GaN(0001), with three F for every four top Ga atoms, after replacing 3.8 N per nm² by 3 F each (1.05 nm² cell) was studied in r2SCAN+rVV10 (remark: a rebuilt layer, which a real surface needn't reach; from a provisional projection; the polar slab has an unscreened field), where its bond-averaged F–Ga ICOHP for added F with 2-fold Ga coordination and at least one bonded Ga more than 0.6 Å above it equals -4.32 eV and its average F-Ga bond order (ICOBI) for added F bonded to 2 Ga (at least one of them more than 0.6 Å above the F) equals 0.37.